DFT results

Measurements on NiAl3 (Pnma) find a Young's modulus of 143 GPa. At the DFT-PBEsol level, NiAl3 (space group P-6m2) shows an electronic density of states near the Fermi level (within about 0.2 eV) of 0.428 states/eV per atom, a G_VRH of 25.99 GPa, an isotropic Young's modulus in the Voigt–Reuss–Hill (VRH) scheme of 72.05 GPa, a second-order elastic constant C11 of 139.9 GPa, a second-order elastic constant C12 of 84.99 GPa and a second-order elastic constant C13 of 77.19 GPa.
According to DFT (r2SCAN), hR3-CaSi2 (+2.4% [11-20] uniaxial strain) has an electronic density of states near the Fermi level (within about 0.2 eV) of 0.185 states/eV per atom, a Fermi velocity averaged over the Fermi surface of 4.269 10⁵ m/s, a Drude plasma energy ħω_p averaged over directions of 2.193 eV, a direction-averaged ρλ of 52.47 10⁻¹⁶ Ω m², a strain energy per atom of 4.492 meV/atom and a σ (uniaxial, tension positive) of 2.697 GPa.
According to WC, AgAuSn (space group I4/mmm) has an electronic density of states near the Fermi level (within about 0.2 eV) of 0.348 states/eV per atom.
At the LDA (VWN) level, B2 MgAg (space group Pm-3m) shows an electronic density of states near the Fermi level (within about 0.2 eV) of 0.280 states/eV per atom, a Fermi velocity averaged over the Fermi surface of 12.74 10⁵ m/s, a Drude plasma energy ħω_p averaged over directions of 8.533 eV and a direction-averaged ρλ of 9.085 10⁻¹⁶ Ω m².
According to DFT-PBEsol, L12 LuPd3 (remark: doubtful) has an electronic density of states near the Fermi level (within about 0.2 eV) of 0.558 states/eV per atom and a Fermi velocity averaged over the Fermi surface of 4.076 10⁵ m/s.
According to LDA+SOC, NbW2 (space group I4/mmm) has an electronic density of states near the Fermi level (within about 0.2 eV) of 0.397 states/eV per atom and a Fermi velocity averaged over the Fermi surface of 7.860 10⁵ m/s.
At the DFT (r2SCAN) level, B2 SrCd shows an electronic density of states near the Fermi level (within about 0.2 eV) of 0.710 states/eV per atom, a Fermi velocity averaged over the Fermi surface of 6.140 10⁵ m/s, a G_VRH of 16.77 GPa, an isotropic Young's modulus in the Voigt–Reuss–Hill (VRH) scheme of 41.68 GPa, a second-order elastic constant C11 of 42.43 GPa and a second-order elastic constant C12 of 19.32 GPa.
At the DFT (LDA) level, WSiC2 (space group P6_3mc) shows an electronic density of states near the Fermi level (within about 0.2 eV) of 0.355 states/eV per atom.